First-principles data

LiZnVO4 (Imma, #74) by r²SCAN => hole effective mass along the c axis 1.3 m0, hole mass along the b-axis 1.4 m0, hole effective mass along the a axis 2.5 m0
GeO$_2$ (#5) by r²SCAN => hole effective mass m$_h$* at 2° from [001] 2.3 m0, hole effective mass at 2 degrees from the direction perpendicular to the bc plane 18 m0, hole mass along the b-axis 21 m0
Cs5ReO6 (C2/m) by r²SCAN => hole effective mass along a direction 6° from [101] 3.1 m0, hole effective mass along a direction 8° from [10$\bar{1}$] 11 m0, hole mass along the b-axis 13 m0
CuTcCl6 (C2/m) by r2SCAN+rVV10 => m*$_h$ (∥ [101]) 0.93 m0, m*$_h$ (∥ [10$\bar{1}$]) 1.1 m0
K$_2$Ba(NO$_2$)$_4$ (#12) by r²SCAN => effective hole mass along a direction 8° from the a axis 2.0 m0, m$_h$* (8° from c*) 3.1 m0
C$_{17}$H$_{13}$AgClN$_3$S (#2) by r2SCAN+rVV10 => hole effective mass along the c axis 4.8 m0
Ca$_3$CoRhO$_6$ (#2) by r2SCAN+U => hole effective mass m$_h$* at 13° from [001] 5.1 m0, m$_h$* (21° from b*) 7.8 m0, effective hole mass along a direction 17° from the a axis 11 m0
Ba$_3$GeS$_5$ (#62) by r2SCAN+rVV10 => hole effective mass along the a axis 1.0 m0, hole effective mass along the c axis 5.6 m0, hole mass along the b-axis 10 m0
Ag$_2$Sc$_2$SnS$_6$ (#12) by r²SCAN => m*$_h$ (∥ [10$\bar{1}$]) 0.56 m0, hole effective mass along a direction 2° from [101] 0.72 m0, hole mass along the b-axis 1.8 m0
Cs$_3$KOBr$_2$ (#71) by r2SCAN+rVV10 => hole mass along the b-axis 0.35 m0, hole effective mass along the a axis 20 m0
SrCrP$_2$O$_7$ (#14) by r2SCAN+U => hole mass along the b-axis 35 m0
Rb$_3$Ag$_2$F$_9$ (#164) by r²SCAN => m$_h$ (∥ ab) 4.7 m0, hole effective mass along the c axis 34 m0
CaLaFeO4 (I4mm) by r2SCAN+U => m$_h$ (∥ ab) 0.61 m0
CsRbHfSe3 (C2/c) by r2SCAN+rVV10 => hole effective mass m$_h$* at 18° from [001] 0.64 m0, hole effective mass at 18 degrees from the direction perpendicular to the bc plane 1.6 m0, hole mass along the b-axis 28 m0
CaMg$_{14}$CrO$_{16}$ (#47) by r2SCAN+U => hole effective mass along the a axis 2.1 m0, hole effective mass along the c axis 50 m0
Cs$_2$AgAuBr$_2$Cl$_4$ (#139) by r2SCAN+rVV10 => m$_h$ (∥ ab) 0.50 m0, hole effective mass along the c axis 0.44 m0
Cs$_2$BaCeF$_8$ (#119) by r²SCAN => m$_h$ (∥ ab) 7.8 m0, hole effective mass along the c axis 38 m0
CsTlSiF6 (P312) by r²SCAN => m$_h$ (∥ ab) 4.2 m0, hole effective mass along the c axis 21 m0
Rb$_3$ZrS$_3$ (#12) by r2SCAN+rVV10 => hole effective mass at 2 degrees from the direction perpendicular to the bc plane 0.95 m0, hole effective mass m$_h$* at 2° from [001] 2.0 m0, hole mass along the b-axis 41 m0
Bi3TaO7 (P-1) by r²SCAN => hole effective mass along a direction 23° from [110] 0.68 m0, hole effective mass along a direction 17° from [011] 1.6 m0, hole effective mass along a direction 19° from [1$\bar{1}$1] 2.4 m0
Cs3CoI5 (Pnma) by r2SCAN+U+rVV10 => hole effective mass along the c axis 2.1 m0, hole effective mass along the a axis 5.8 m0
CsLu$_5$Se$_8$ (#12) by r2SCAN+rVV10 => hole mass along the b-axis 0.53 m0, hole effective mass at 6 degrees from the direction perpendicular to the bc plane 0.58 m0, hole effective mass m$_h$* at 6° from [001] 2.9 m0
C$_5$H$_3$BrN$_2$S (#14) by r2SCAN+rVV10 => hole mass along the b-axis 4.1 m0, hole effective mass at 33 degrees from the direction perpendicular to the bc plane 12 m0, hole effective mass along a direction 15° from [10$\bar{1}$] 46 m0
SrCr$_2$O$_4$ (#62) by r2SCAN+U => hole mass along the b-axis 3.1 m0, hole effective mass along the a axis 9.3 m0, hole effective mass along the c axis 20 m0
Ba$_5$Sn$_2$P$_6$ (#55) by r2SCAN+rVV10 => hole effective mass along the c axis 0.26 m0, hole mass along the b-axis 4.0 m0, hole effective mass along the a axis 4.6 m0
Cs$_3$Sb$_2$(NO$_3$)$_3$F$_6$ (#15) by r²SCAN => hole effective mass m$_h$* at 4° from [001] 2.5 m0, hole effective mass at 4 degrees from the direction perpendicular to the bc plane 29 m0
MoO2(TeO3) (Cc) by r²SCAN => hole effective mass along the a axis 1.1 m0, hole mass along the b-axis 1.2 m0, hole effective mass m$_h$* normal to the (001) plane 6.3 m0
Sr4N2Te (Cmcm) by r2SCAN+rVV10 => hole effective mass along the a axis 0.96 m0, hole mass along the b-axis 2.9 m0, hole effective mass along the c axis 3.0 m0
Fe$_{23}$O$_{25}$ (#2) by r2SCAN+U => effective hole mass along a direction 4° from the a axis 23 m0
C$_{10}$H$_{22}$Br$_2$N$_2$ (#15) by r2SCAN+rVV10 => hole effective mass at 6 degrees from the direction perpendicular to the bc plane 6.2 m0, hole mass along the b-axis 18 m0, hole effective mass m$_h$* at 6° from [001] 48 m0
Ba2LuCu3O6 (P4/mmm) by r²SCAN => m$_h$ (∥ ab) 2.1 m0
RaMg$_2$As$_2$ (#164) by r2SCAN+rVV10 => m$_h$ (∥ ab) 0.59 m0, hole effective mass along the c axis 0.93 m0